fcc Rh(111) / ~10 Å melt-quenched W2N / fcc Rh(111) junction, the lowest in energy of 3 small samples, listed from the bottom up, close-packed rows parallel, the two leads aligned | r2SCAN (remark: a learned potential made the glass) | Bader charge transfer per unit area, bottom Rh (positive when this Rh donates electrons) -3.9 e/nm² | areal Bader charge density of the W2N 7.9 e/nm² | Q_Bader/A of the upper Rh -4.1 e/nm²